Calculated properties

formula & space group & case & method & remark & result \\
\hline
Ba3Sn2O7 & I4/mmm & Hf substituting for Sn, 1 in 4 & r²SCAN+rVV10 & doubtful: it includes the strain energy of another functional's geometry & energy of substitution -5.9 eV \\
In$_2$SnGeTe$_4$ & P2/m & neutral Ge-on-In antisite defect (Ge$_\text{In}$) (site 2 of 2), relative to the pure elements, supercell of 32 atoms & PET-OMat-S (machine-learned potential) & - & E$_f$ 0.5 eV \\
YRhPtSi2 & P4/nmm & neutral Y vacancy, 40-atom cell & SG4 & - & near-Fermi-level density of states (DOS, window half-width ≈ 0.4 eV) 0.353 states/eV per atom \\
NaSrAs & F-43m & (110) surface, 10.1 Å film & hybrid DFT (HSE06) & - & IP 3.9 eV \\
In6N5As & Cm & neutral N vacancy (site 2 of 3), 36-atom cell & DFT (r2SCAN) & - & theoretical largest energy gap near the Fermi level 0.331 eV; theoretical energy gap between occupied and unoccupied states 0.000 eV \\
vanadium rhodium arsenide VRhAs & - & (100)-oriented slab, around 12 Å in thickness & optB88-vdW & - & near-Fermi-level density of states (DOS, window half-width ≈ 0.2 eV) 0.677 states/eV per atom; spin polarization near the Fermi level 12.84 %; max. atomic spin moment m$_s$ 1.006 μB \\
palladium platinum germanide Pd$_2$PtGe$_2$ & Cmc2$_1$ & (010) surface plane, 20.4 Å thick film & DFT (r2SCAN) & - & average distance from each atom to its closest neighbor 2.485 Å; slab thickness between the outermost nuclei 19.61 Å; minimum atomic pair distance r$_{min}$ 2.410 Å \\
orthorhombic gadolinium orthochromite(001) slab & - & 10.5 Å thick film & DFT (PBEsol) & not the ground state & IP 3.8 eV \\
intermetallic TiTaMoAl(110) slab & P4mm & 9.2 Å thick film & DFT (r2SCAN) & - & near-Fermi-level density of states (DOS, window half-width ≈ 0.2 eV) 0.751 states/eV per atom \\
Sc$_3$CP(110) slab & Cmcm & 6.6 Å thick film & DFT (r2SCAN) & - & average distance from each atom to its closest neighbor 2.247 Å; slab thickness between the outermost nuclei 5.537 Å; minimum atomic pair distance r$_{min}$ 2.091 Å \\
radium palladium oxide Ra$_2$PdO$_3$ & Immm & (010) surface plane, 8.2 Å thick film & r²SCAN+D3(BJ)-ATM & - & theoretical VBM–CBM gap 0.4 eV \\
Hf4Co7Si6 & Im-3m & Al substituting for Co (6-fold site), 1 in 14 & PBEsol+DMFT & - & largest lasting magnetic moment of any d shell in the paramagnetic regime 0.165 μB; largest instantaneous d-shell moment m$_{inst}$ 1.415 μB \\
As2S5 & C2/c & I substituting for S (site 2 of 3), 1 in 20 & r²SCAN+D3(BJ) & - & energy of substitution 0.3 eV \\
intermetallic Co$_5$Ni$_4$Ag$_3$ & Cm & - & DFT (PBEsol) & - & near-Fermi-level density of states (DOS, window half-width ≈ 0.4 eV) 1.110 states/eV per atom; spin polarization near the Fermi level -66.94 %; max. atomic spin moment m$_s$ 1.740 μB \\
barium tin telluride Ba$_2$SnTe$_3$ & P$\bar{1}$ & Te-site I (I$_\text{Te}$) (5-fold site), 1/18 substitution & r²SCAN+rVV10 & doubtful & total spin moment per cell 0.000 μB; max. atomic spin moment m$_s$ 0.000 μB \\
Hf3SnO8 & P2 & - & DFT (PBEsol) & - & ΔH$_f$ -3.2 eV/atom \\
Cs$_2$Rb$_2$OAt$_2$(100) slab & I4/mmm & 14.2 Å thick film & r²SCAN+D4 & - & IP 2.7 eV \\
intermetallic Hf$_2$ZrCo$_9$ & C2/m & - & DFT (r2SCAN) & - & near-Fermi-level density of states (DOS, window half-width ≈ 0.4 eV) 1.010 states/eV per atom; spin polarization near the Fermi level -49.73 %; max. atomic spin moment m$_s$ 1.634 μB \\
intermetallic Pd$_4$Au$_3$Sn(100) slab & I4/mmm & 4.2 Å thick film & hybrid DFT (HSE06) & doubtful: it includes the strain energy of another functional's geometry & surface energy 1.1 J/m² \\
intermetallic Ta$_2$Nb$_5$(110) slab & I4/mmm & 9.3 Å thick film & hybrid DFT (HSE06) & - & near-Fermi-level density of states (DOS, window half-width ≈ 0.2 eV) 1.032 states/eV per atom \\
intermetallic Sc$_2$ZrGa$_2$(100) slab & P4/mbm & 11.4 Å thick film & HISS & - & theoretical VBM–CBM gap 0.0 eV \\
intermetallic La$_2$PdAl$_2$ & C2/m & - & DFT (r2SCAN) & - & ΔH$_f$ -0.6 eV/atom \\
potassium lanthanum titanium oxide KLaTi$_2$O$_6$ & C2/m & neutral O vacancy defect (Vac$_\text{O}$) (2-fold site), calculated in a cell of 30 atoms & DFT (PBEsol) & - & theoretical largest energy gap near the Fermi level 3.058 eV; theoretical energy gap between occupied and unoccupied states 0.365 eV \\
Nb$_4$Rh$_4$As$_3$P & Pm & - & DFT (PBEsol) & - & near-Fermi-level density of states (DOS, window half-width ≈ 0.4 eV) 0.665 states/eV per atom; G$_{VRH}$ 81.11 GPa; isotropic Young's modulus in the Voigt–Reuss–Hill (VRH) scheme 217.9 GPa; max. Γ phonon freq. (computed cell) 381.1 cm^-1; mixing energy relative to NbRhP and NbRhAs in the Pnma structure 1.353 meV atom⁻¹; Poisson's ratio (Hill) 0.343 \\
Ga4Al2PSb5 & P3m1 & Ge substituting for Ga (site 4 of 4), 1 in 12 & DFT (PBEsol) & doubtful: two programs disagree under PBEsol & total spin moment per cell 0.349 μB \\
intermetallic NbAu$_4$Ag & P4/mmm & - & DFT (r2SCAN) & - & near-Fermi-level density of states (DOS, window half-width ≈ 0.4 eV) 0.470 states/eV per atom \\
α-CuI$_2$O$_6$ & - & - & HISS & - & theoretical energy gap between occupied and unoccupied states 4.512 eV; max. atomic spin moment m$_s$ 0.816 μB \\
intermetallic ThCd$_2$(11$\bar{2}$0) slab & P6/mmm & 10.0 Å thick film & HISS & - & theoretical VBM–CBM gap 0.0 eV \\
zirconium tritelluride & P2$_1$/m & Zr-site Hf (Hf$_\text{Zr}$), 1/8 substitution & HSE06+D3(BJ) & - & energy of substitution 0.4 eV \\
CaTlSbCl$_6$(11$\bar{2}$0) slab & P312 & 3.5 Å thick film & DFT (PBEsol) & - & electron affinity (EA) 4.2 eV \\
Ta2Fe6B & Fm-3m & neutral Ta-on-Fe antisite, 36-atom cell & DFT (PBEsol) & - & near-Fermi-level density of states (DOS, window half-width ≈ 0.4 eV) 1.075 states/eV per atom; max. atomic spin moment m$_s$ 0.000 μB \\
SrSnO3 & P21/m & neutral Sr vacancy, 30-atom cell & DFT-LDA & - & total spin moment per cell 2 μB; max. atomic spin moment m$_s$ 0.409 μB \\